Simulation summary

Calculations on Ca2 La1 Mg2 O12 Ta2 Y1 (space group P1) (start: HSE06) with GW (G₀W₀@HSE06) yield a calculated band gap of 7.0 eV.
Calculations on Sc2 Se5 Sn1 (space group Cm) with r2SCAN+rVV10 yield a calculated band gap of 0.4 eV.
Calculations on Ba2 Fe3 O7 (space group R3m) with r²SCAN yield a calculated band gap of 2.7 eV.
With r²SCAN, we obtain for Er2 Mo1 O5 (space group C2/m) (remark: 4f levels left out) a calculated band gap of 0.3 eV.
Calculations on Cs5 F13 Ti1 Zr1 (space group P3m1) with QSGW yield a calculated band gap of 8.9 eV.
Calculations on aragonite calcium carbonate (space group Pnma) with r²SCAN yield a calculated band gap of 5.5 eV.
With r2SCAN+rVV10, we obtain for Ga3 Se4 (space group Pnnm) a calculated band gap of 1.5 eV.
Calculations on TaIr3 (space group P63/mmc) (no spin) with r²SCAN yield a calculated band gap of 0.0 eV.
With r2SCAN+rVV10, we obtain for Bi2CrS4 (space group P-1) a calculated band gap of 0.0 eV.
With HSE06, we obtain for CuMnCrO4 (space group Imma) a calculated band gap of 1.0 eV.
Calculations on MgZnMo2N4 (space group P-3m1) with HSE06 yield a calculated band gap of 1.2 eV.
Calculations on calcium perchlorate (space group P-3) with HSE06 yield a calculated band gap of 8.0 eV.
Calculations on Ag2 Nb1 O6 Sb1 (space group C2) with HSE06 yield a calculated band gap of 2.5 eV.
With HSE06, we obtain for Rb2Ba2OTe2 (space group I4/mmm) a calculated band gap of 3.4 eV.
With r²SCAN, we obtain for Cr3SiTe3 (space group Cm) a calculated band gap of 0.0 eV.
With r²SCAN, we obtain for Hf1 La1 O6 Sr1 Y1 (space group P21) a calculated band gap of 5.0 eV.
Calculations on Hf1 La1 O5 Sc1 (space group Pbam) with r²SCAN yield a calculated band gap of 4.6 eV.
With HSE06, we obtain for F1 I3 N2 O2 Y2 Zr2 (space group P-3m1) a calculated band gap of 1.6 eV.
With r2SCAN+rVV10, we obtain for Ge1 Te3 W1 (space group P2/m) a calculated band gap of 0.0 eV.
Calculations on YCu5O4 (space group P2/c) with r2SCAN+rVV10 yield a calculated band gap of 0.4 eV.
Calculations on Ca2 Cu5 N3 (space group P1) with r²SCAN yield a calculated band gap of 0.0 eV.
With r²SCAN, we obtain for MgIn2Ga (space group Pmm2) a calculated band gap of 0.0 eV.
With r2SCANh, we obtain for ordered Be2GaGe1.5Si0.5N5 (space group C2) a calculated band gap of 4.5 eV.
With r2SCAN+rVV10, we obtain for Mg3 O5 Se1 (space group R-3m) a calculated band gap of 3.1 eV.
With HSE06, we obtain for Hf1 K1 Nb1 O6 Sr1 (space group F-43m) a calculated band gap of 4.0 eV.
Calculations on F1 Sb1 Sr2 (space group P21/c) with r²SCAN yield a calculated band gap of 2.0 eV.
With HSE06, we obtain for Nb1 O8 Ta2 (space group P2) a calculated band gap of 3.7 eV.
With HSE06, we obtain for I1 O6 Sc1 Sr1 (space group P312) a calculated band gap of 4.4 eV.
Calculations on chlorine pentafluoride (space group I4) with HSE06 yield a calculated band gap of 5.4 eV.
With HSE06, we obtain for B11 P1 Si2 (space group Cm) a calculated band gap of 2.4 eV.
Calculations on Al1 La1 Mn3 N4 (space group I41/a) with HSE06 yield a calculated band gap of 0.9 eV.
With r²SCAN, we obtain for Nb2 S8 Ta2 Ti1 (space group P-6m2) a calculated band gap of 0.0 eV.